At the rev-vdW-DF2 level, the reaction HI* → H* + I* on Ru(0001) precovered with 1.9 chd per nm² (1.59 nm² cell, chd: 1,3-cyclohexadiene) (remark: this method missed its lab check on clean surfaces' barriers; any barrier to entering the layer is left out; the saddle is mainly another motion than the bond's breaking; the top lies below the separated reactants or products) shows an energy of the transition state relative to the gas-phase reactant of -0.74 eV.
According to RPBE//rev-vdW-DF2, CH3OH(ads) → CH2OH(ads) + H(ads) on MeCp-covered Ir(211) (1.6 MeCp/nm²) (1.82 nm² of surface per periodic cell) (remark: any barrier to entering the layer is left out) has an energy of the transition state relative to the gas-phase reactant of 0.58 eV.
At the RPBE//rev-vdW-DF2 level, Mo(C6H6)(CO)3* → Mo(CO)3* + C6H6* on NH-precovered Mo(110) (9.1 NH/nm²) (1.75 nm² of surface per periodic cell) (remark: counts from the reactant's rearranged layer; the top may be too high, as its layer is in a higher form than the reactant's; only an estimate, as no saddle converged) shows an energy of the transition state relative to the gas-phase reactant of 1.19 eV.
At the r2SCAN+rVV10//rev-vdW-DF2 level, the reaction Ru(acac)2(CO)2* → Ru(acac)(CO)2* + acac* on Al-terminated RuAl(100) precovered with 1.9 CH3CH(CH2)CH3 per nm² (1.61 nm² cell, acac: acetylacetonate) (remark: the same calculation in rev-vdW-DF2 missed its lab check on clean surfaces' barriers; any barrier to entering the layer is left out) shows an energy of the transition state relative to the gas-phase reactant of -4.14 eV.
At the optB88-vdW//rev-vdW-DF2 level, the decomposition of SiHCl3* to SiCl3* + H* over silicon-terminated tetragonal MoSi2(112) with preadsorbed chlorine (8.1 atoms/nm²) (1.24 nm² of surface per periodic cell) (remark: the same calculation in rev-vdW-DF2 missed its lab check on clean surfaces' barriers; the layer has a lower arrangement that the search missed; the surface itself rearranges; the layer rearranges into a higher form than its reference, and a lower one may exist; may include a further rebuilding of the surface) shows an energy of the transition state relative to the gas-phase reactant of 1.95 eV.